Computed values

Q: What does r2SCAN on HSE06 geometries give for Y on Hf's site in HfZrO4 (Pc) (polar orthorhombic phase, Hf and Zr in alternate (001) planes, charge 0, spin 1/2, about C1 symmetry, nucleus: O with 2 Hf at 2.13 to 2.21 Å, 1 Zr at 2.29 Å and 1 O at 2.36 Å, with the most spin) (remark: a lower, rearranged state exists; the defect's images may have set the spin's place)?
A: The ¹⁷O nuclear quadrupole coupling e²Qq/h is -8.35 MHz and the spin density integrated over the atom's Voronoi cell is 0.546 electrons.

Q: What does r2SCAN on HSE06 geometries give for a substitutional Mg impurity at the Ga site paired with a substitutional Zn impurity at the Ga site (Mg_Ga–Zn_Ga) in monoclinic Ga2O3 (charge 0, spin 1, on the Ga site with 4 O at a mean 1.84 Å and the Ga site with 6 O at a mean 2.00 Å, about C1 symmetry, nucleus: O with 2 Ga at 1.90 to 2.06 Å and 1 Zn at 2.01 Å, 3.15 Å from the atom with the most spin) (remark: the ground state is unsure)?
A: The ¹⁷O nuclear quadrupole coupling e²Qq/h is -7.88 MHz and the spin density integrated over the atom's Voronoi cell is 0.637 electrons.